Simulation summary

LaSeO3F (space group P-1) (uniaxial strain ε = -1.5% along [001]) was studied in r²SCAN, where its maximum distance from F to its first-shell neighbors equals 2.354 Å and its average lateral strain equals 0.205 %.

ordered In0.5Ga0.5Sb (space group P-4m2) was studied in PET-OMat-S (machine-learned potential), where its lowest ω_opt(Γ) (< 0 if imaginary) equals 36.25 1/cm.

Sr4MgCdP2As2 (space group Pm) was studied in HSE06, where its cell volume per atom equals 28 Å³ per atom.

intermetallic Ag2Ni3Sn2 (space group R-3m) was studied in MACE-MPA-0 (machine-learned potential), where its lowest ω_opt(Γ) (< 0 if imaginary) equals 61.11 1/cm.

Na3AgLi2Sb2 (sodium silver lithium antimonide) (space group P3m1) was studied in r²SCAN, where its cell volume per atom equals 24 Å³ per atom.

Within WC, intermetallic ErPtBi (space group F-43m) is found to have a net magnetic moment μ of 0.9 μ_B/atom.

ZnSiAs2 (space group R3m) was studied in LDA (remark: doubtful: it includes the strain energy of another functional's geometry), where its enthalpy of formation equals -0.1 eV atom⁻¹. In the lab, ZnSiAs2 (I-42d) shows a formation enthalpy of -92.9 kJ/mol.

Within r²SCAN, Pb2HgS3 (lead mercury sulfide) (space group C2/m) (remark: doubtful) is found to have a hole effective mass (harmonic mean over directions) of 0.394 m0.